According to HSE06 ΔSCF on r²SCAN+rVV10 geometries, a C atom (bonded to 2 H and 2 C; one of 2 alike) of intact adsorbed trimethyl(pyrrolidino)silane on hydroxylated m-HfO2(-111) with terminal and bridging OH coverages of 2.3 and 2.3 nm⁻² (adsorption density 0.76 nm⁻²) (remark: its lab check passed, but had no case like this) has a C 1s binding energy (referenced to the vacuum level of the adsorbate-free surface, calibrated to one measured line) of 290.05 eV.
According to ωB97M-V//ωB97X-D3(BJ), gaseous Si(NMe2)(OEt) (name: (dimethylamido)(ethoxo)silicon) has a Si 3s component of the MO emptied upon vertical ionization of 37 %, a Si 3p component of the MO emptied upon vertical ionization of 33 %, an O 2p component of the MO emptied upon vertical ionization of 15 %, a N 2p component of the MO emptied upon vertical ionization of 4 %, a C 2p component of the MO emptied upon vertical ionization of 4 % and a √⟨r²⟩ of the orbital emptied upon vertical ionization of 1.6 Å.
At the rev-vdW-DF2 level, the reaction SiCl* + H* → HCl* + Si* on Co/Si-terminated CoSi(100) (remark: not checked against measurements) shows an energy of reaction with all species adsorbed separately of 0.96 eV.
According to a mean-field microkinetic model on rev-vdW-DF2 (worse than guessing on published processes), thermal ALD of RhSi on Si-terminated MnP-type RhSi(011) (b < a < c) using [RhCl(PF3)2]2 followed by Si3H8 (doses: 10 Pa for 2 s then 100 Pa for 10 s, with 5 s purges) (remark: this model missed its lab check; growth from the precursor alone may be false; some by-products' volatility is assumed; saturation is unsure, as dense layers rebuild the surface; unlimited, CVD-like growth from an endless supply of gas; the amount may depend on the film's assumed reach) has a net growth per cycle (GPC) of Rh at 400 °C of 32 atoms/nm² and a net growth per cycle (GPC) of Si at 400 °C of 43 atoms/nm².
At the r²SCAN-D4/SMD//B3LYP-D4 level, the aqueous cleavage of the Si-Si bond of Si(AsH2)(SiH3)(OH)-SiH3 (a cluster model of silicon with arsenic) by water (extra explicit H2O: 3, medium: pure water, mechanism: direct with no adduct) (remark: this method missed its lab check) shows a Gibbs free energy barrier at 25 °C (largest rise from the reactants or any preceding minimum) of 105.9 kJ mol⁻¹ and a log10(k_Eyring/s⁻¹) per bond at 25 °C in pure water of -5.8.
According to LAK on r²SCAN geometries, an O atom (bonded to 4 In; 3.09 Å from the defect) at an O vacancy (charge +2; the missing O was bonded to 4 In; nearest metals In at 2.2 Å, In at 2.4 Å, In at 2.4 Å, In at 2.7 Å and In at 4.0 Å) in In2O3 (amorphous) (remark: such values missed their lab check; a learned potential made the glass) has a ¹⁷O NMR quadrupolar coupling parameter C_Q of -1.58 MHz.
According to PBEsol, ytterbium-doped AlN, hexagonal BN-like polymorph with planarity enforced, 4.17% cation-site doping (unstressed, disorder represented by a single Al46Yb2N48 quasirandom cell) (remark: not checked against measurements) has a lattice parameter a of 3.328 Å and a cell length c of 4.183 Å.
According to r²SCAN, the Σ7 (21-30)[0001] symmetric tilt grain boundary in hcp Hf (remark: not checked against measurements; may depend on the cell's size) has an ideal work of separation referenced to relaxed pristine surfaces of 3.37 J m-2.